PBE0-D3(BJ) gives the gas-phase reaction SbH2(tBu) → SbH2 + tBu a bond dissociation enthalpy at 298 K of 193.1 kJ mol⁻¹ and an entropy of reaction at 298 K and 1 bar of 181 J/(mol K).

r2SCAN+rVV10 gives the etch step (*Ge)2(*SiBr)GeBr → (*Ge)2GeBr2 + *Si (Br moving from its neighbour; once the site has reacted with 1 Br2) on bare Si0.5Ge0.5(100), with buckled dimers (p(2×2)) (1.22 nm² surface cell) (remark: this method missed its lab check on barriers; a higher saddle may lie on the way; one random arrangement of the alloy; other bonds change too; the saddle covers only a later part of the step) a kinetic barrier of 0.51 eV.

ωB97M-V without VV10//ωB97X-D3(BJ) predicts that gaseous RhF(NH2) (name: amidofluororhodium) (remark: a ground state's spin is unsure) has a magnitude of the dipole moment of 3.73 D.

DFT-r2SCAN gives C at the Σ5 (210)[001] symmetric tilt grain boundary in fcc Cu (one solute atom per 0.86 nm²) (remark: only its sign was checked against measurements) a Rice-Wang change in work of separation per solute atom, solute at its most stable site on either fracture surface (negative if embrittling) of 0.11 eV and a ΔW_sep (solute at its lowest-energy fracture-surface site) of 0.02 J/m2.

DFT-r2SCAN gives an O atom (bonded to 1 In and 3 Zn; 3.00 Å from the defect) at an O vacancy holding one H (charge +1; as H on metal; the missing O was bonded to 3 In; nearest metals In at 2.1 Å, In at 2.2 Å, In at 2.9 Å, In at 3.5 Å and Zn at 3.6 Å) in amorphous In-Zn-O with In:Zn = 1:5 (remark: not checked against measurements; a learned potential made the glass; without the cell's charged background, about 0.2 eV higher per unit of positive charge; with the core hole its sign may differ) an O 1s BE shift (initial state only) vs. mean O BE of the defect-free film of 0.24 eV and an initial-state ΔBE(O 1s) vs. the same atom without the defect of -0.21 eV.

transition-state theory on r2SCAN+rVV10 gives MoCl5 adsorbed on a full inhibitor layer of trimethoxy(phenyl)silane (bound by SiPh(OMe)3 + H* → SiC8H11O2* + CH4O; 2.1 per nm²) on amorphous SiO2 with 4.1 OH per nm² (1.45 nm² cell) (remark: not checked against measurements; one patch of a glass that a learned potential made; the slab has a lower form; with estimated vibrations) an Arrhenius E_des for intact molecular desorption at 400 °C of 0.53 eV, a log10 of the prefactor of molecular desorption in s⁻¹ at 400 °C of 16.5, a common logarithm of k_des in s⁻¹ for the molecularly adsorbed species leaving intact at 250 °C of 11.4 and a common logarithm of k_des in s⁻¹ for the molecularly adsorbed species leaving intact at 400 °C of 12.6.

DFT-r2SCAN gives an H atom (of a hydroxyl; nearest O at 0.966 and 2.88 Å; its O has Zn at 2.03 Å (which has 4 O), Zn at 2.08 Å (4 O), Zn at 2.10 Å (4 O)) at interstitial H (charge +1; as a hydroxyl; nearest metals Zn at 2.7 Å, Zn at 2.7 Å, Zn at 2.7 Å, Zn at 3.5 Å and In at 3.8 Å) in a-InGaZnO4 (low density, 5.24 g/cc) (remark: such values missed their lab check, which had only other elements; a learned potential made the glass) a C_Q(²H) of 0.301 MHz and an asymmetry parameter η of the electric field gradient tensor of 0.01.

r2SCAN+rVV10 gives the reaction 1/2 S2(g) → S(surface) on clean Mo(110) surface after uptake of 1.2 S atoms/nm² (0.84 nm² surface cell) (remark: this method missed its lab check) an average reaction energy from zero to this coverage of -3.98 eV.

PBEsol ΔSCF on r2SCAN+rVV10 geometries gives a Si atom (bonded to H and 3 Cl, and to N of the surface) of intact adsorbed SiHCl3 on Si3N4 (amorphous, 4.3 NH2 + 4.3 NH per nm²) (adsorption density 0.86 nm⁻²) (remark: its lab check passed, but had no case like this; one small patch, and a learned potential made the glass; the surface is metastable, as it has a lower form) a Si 2p3/2 BE (vs. E_vac of the adsorbate-free surface, one-point calibration to experiment) of 106.65 eV and a Si 2p3/2 chemical shift referenced to the substrate's own Si 2p3/2 line of 1.54 eV.

ωB97X-D3(BJ) predicts that gaseous WO2(NH2)2⁺ (doublet, cation of: diamidodioxotungsten) has a lowest Hirshfeld spin population of any NH2 ligand of 0.13 and a highest Hirshfeld spin population of any NH2 group of 0.87.

ωB97M-V//ωB97X-D3(BJ) gives gaseous B(vinyl)3 (name: trivinylborane) (remark: not checked against measurements) a vertical ionization potential of 9.78 eV, an adiabatic ionization energy (AIE) of 8.95 eV, a vertical EA of 0.42 eV, an EA_ad of 0.63 eV and a vertical photodetachment energy of the anion of 0.66 eV.

DD-RSH-CAM predicts that Li_i in rutile (titania) has a Li–O nearest-neighbour bond length for charge +1 of 1.77 Å and a Li–O nearest-neighbour bond length for charge 0 of 1.76 Å.

ωB97M-V/SMD//B3LYP-D4 with 12 explicit outer waters predicts that aqueous [TiCl3(H2O)3]⁺ (octahedral, singlet) has a summed IAO partial charge of the outer waters of 0.62 e.

HISS + one-dimensional multiphonon theory with HSE06 coupling gives N on O's site next to interstitial H in monoclinic HfO2 [P21/c] (on the O site with 4 Hf neighbours at a mean 2.20 Å, net spin 1 μB at charge -1 and 0 μB at charge -2, in a metastable form at charge -1) (remark: one charge is never the lowest (negative U); the pair isn't bound at some charges; one vibration describes it poorly; the host also self-traps holes; from an extrapolated curve; other routes probably dominate; near or past the s-wave limit, so it only shows fast capture; such values missed their lab check badly, and real capture can be far faster) a direct multiphonon-emission cross section for valence-band hole capture at 300 K, q = -2 of 1.2e-18 cm².

PBE0-D3(BJ)/SMD//B3LYP-D4 gives the aqueous oxidation of the Si-Si bond of Si(SiH3)F2-SiH3 (a cluster model of silicon) by peracetic acid with HF (3 additional explicit water molecules, 1 M preassociated etchant, stepwise oxidation) (remark: this method missed its lab check; the change with temperature is unreliable) a decadic logarithm of the Eyring–Polanyi rate per bond in s⁻¹ at 80 °C with the pre-formed etchant complex at 1 mol dm⁻³ of 4.0.

r2SCAN+rVV10 gives the band of the antisymmetric C-H stretch of CH3 bonded to Si (6 modes per cell) at the reacting site after the step Si-H* + SiMe3(NMe2) → Si-SiMe3* + HNMe2 on 4H-SiC(0001) slab with one H adsorbed on every first-layer Si atom (cell area 1.0 nm²) (remark: the product may have lower forms) an ω_harm (intensity-weighted mean) of 3101 cm-1, a 0→1 transition wavenumber (Morse oscillator estimate) of 2973 cm-1 and a harmonic vibrational frequency upon H-to-D isotopic substitution of 2291 cm-1.